Computed values

Q: What does r2SCAN+U give for the (010) surface plane of wilhelmkleinite (ZnFe2(AsO4)2(OH)2) (terminated by OH (out of FeAsO3H) over O, FeAsO2 (out of FeAsO3H), O, Zn, O and FeAsO3H, from the bulk band edges)?
A: The ionization potential is 10.11 eV.

Task: estimate the HSE06 result for a KAlAs2O7(1-10) slab [P-1, triclinic] (terminated by 2 O over 2 O and Al, from the bulk band edges).
Answer: ionization potential 8.70 eV

Task: estimate the HSE06 result for an anti-K2NiF4-type Ca4Sb2O(101) slab (terminated by a half layer of CaO over Ca, from the bulk band edges).
Answer: ionization potential 3.00 eV

Q: What does HSE06 give for the (110) surface of Sc3SbO7 [C2221] (ending in half a plane of O over O, O, 2 Sc, 2 Sc, O, O, 2 O and 2 O, from the bulk band edges)?
A: The ionization potential is 7.89 eV.

Task: estimate the r²SCAN result for the (20-1) surface of BiCrO4F [C2/m] (ending in O over Bi, from the bulk band edges).
Answer: ionization potential 7.18 eV

Task: estimate the HSE06 result for an ordered W0.5Mo0.5F3(01-12) slab [R-3, rhombohedral] (terminated by 2 F over WMo, from the bulk band edges).
Answer: ionization potential 5.66 eV

Q: What does HSE06 give for the (100) surface of MgCd3Se4 [P-43m] (ending in half a plane of Cd over 2 Se, from the bulk band edges)?
A: The ionization potential is 6.18 eV.

Q: What does r²SCAN give for the (111) surface of YCu2O4 [C2/c] (ending in O over Cu, from the bulk band edges)?
A: The ionization potential is 5.69 eV.

Q: What does HSE06 give for an Ag3Hg2In3Te8(110) slab [P-4, tetragonal] (terminated by Ag2In2Te4 over AgHg2InTe4, from the bulk band edges)?
A: The ionization potential is 5.34 eV.

Q: What does r²SCAN give for the (001) surface of SrCu2(BO3)2 [I4/mcm] (ending in half a plane of Sr over Cu2B2O6, from the bulk band edges)?
A: The ionization potential is 3.16 eV.

Q: What does HSE06 give for the (11-1) surface of Zn2Si2SbAs3 [C2] (ending in ZnSiSbAs over SiAs, from the bulk band edges)?
A: The ionization potential is 5.28 eV.

Task: estimate the HSE06 result for an ordered ZnTe0.8S0.2(100) slab [Imm2, orthorhombic] (terminated by Zn5Te4S over Zn5Te4S, from the bulk band edges).
Answer: ionization potential 5.53 eV

Task: estimate the r²SCAN result for a perovskite strontium hafnium sulfide(010) slab (terminated by SrS over S, from the bulk band edges).
Answer: ionization potential 4.44 eV

Task: estimate the HSE06 result for the (10-10) surface of wurtzite GaP [P63mc] (ending in GaP over GaP, from the bulk band edges).
Answer: ionization potential 5.61 eV
In the lab, GaP (F-43m) shows an ionisation energy of 6.05 eV.

Q: What does HSE06 give for the (0001) surface of WMoS4 [P-6m2] (ending in S over W, from the bulk band edges)?
A: The ionization potential is 5.56 eV.

Q: What does HSE06 give for the (100) surface plane of gallium vanadate (GaVO4) [I-4, tetragonal] (terminated by O over O and GaV, from the bulk band edges)?
A: The ionization potential is 9.81 eV.

Q: What does r²SCAN give for a β-barium hexafluorozirconate(111) slab (terminated by F (out of BaF2) over F, BaF (out of BaF2) and Zr, from the bulk band edges)?
A: The ionization potential is 9.12 eV.

Task: estimate the HSE06 result for a Cu2BeSiSe4(001) slab [I-42m, tetragonal] (terminated by a half layer of Cu over 2 Se, from the bulk band edges).
Answer: ionization potential 4.87 eV

Q: What does r²SCAN give for a Gd2HfO5(110) slab [Cmcm, orthorhombic] (terminated by 3 O over Hf, from the bulk band edges)?
A: The ionization potential is 5.87 eV.

Task: estimate the HSE06 result for a melilite-type Sr2ZnGe2OS6(110) slab (terminated by a half layer of Zn over 2 S, from the bulk band edges).
Answer: ionization potential 6.66 eV

Task: estimate the HSE06 result for a scheelite-type potassium pertechnetate(101) slab (terminated by K over O, from the bulk band edges).
Answer: ionization potential 7.71 eV

Task: estimate the r2SCAN+U result for a Ca2FeO3Cl(102) slab [P4/nmm, tetragonal] (terminated by a half layer of Cl over O, Fe, Ca, O, O, Cl, Ca, Ca, a half layer of Cl and O, from the bulk band edges).
Answer: ionization potential 5.96 eV

Task: estimate the r²SCAN result for an Ag2AlBSe4(101) slab [I-4, tetragonal] (terminated by Ag over Se, from the bulk band edges).
Answer: ionization potential 5.49 eV

Task: estimate the HSE06 result for a Pb6CdTeO10(011) slab [C222_1, orthorhombic] (terminated by O (out of CdO) over 2 Pb (out of Pb2O2), 2 O (out of Pb2O2), PbO, Cd (out of CdO) and O, from the bulk band edges).
Answer: ionization potential 5.99 eV

Task: estimate the HSE06 result for a LaAsS3(010) slab [Pna2_1, orthorhombic] (terminated by S over 2 S, from the bulk band edges).
Answer: ionization potential 4.78 eV

Task: estimate the HSE06 result for a La2NiO4(110) slab [Cmce, orthorhombic] (terminated by a half layer of Ni over La, from the bulk band edges).
Answer: ionization potential 3.67 eV

Q: What does r²SCAN give for the (-111) surface of Cu4NiSi2S7 [P1] (ending in Cu over S and SiS, from the bulk band edges)?
A: The ionization potential is 5.47 eV.

Task: estimate the r²SCAN result for a Ba2CuO3(101) slab [Immm, orthorhombic] (terminated by Ba over O, from the bulk band edges) (remark: The ionisation energy lies outside the usual range, so it may be wrong).
Answer: ionization potential 1.56 eV

Q: What does HSE06 give for a BaSrCa2Se4(31-1) slab [P2/m, monoclinic] (terminated by BaSrCa2Se4 over BaSrCa2Se4, from the bulk band edges)?
A: The ionization potential is 5.08 eV.

Q: What does r2SCAN+rVV10 give for a CaBiCuSe3(10-1) slab [P2_1/m, monoclinic] (terminated by Ca over Se, from the bulk band edges)?
A: The ionization potential is 3.56 eV.

Task: estimate the r2SCAN+rVV10 result for the (100) surface of NiC6N2H4Br2 [Pmc21] (ending in half a plane of Br over NiC6N2H4, from the bulk band edges).
Answer: ionization potential 6.44 eV

Q: What does r²SCAN give for the (100) surface of SnP2N4 [Cmm2] (ending in half a plane of Sn4N4 over 4 P, from the bulk band edges)?
A: The ionization potential is 5.70 eV.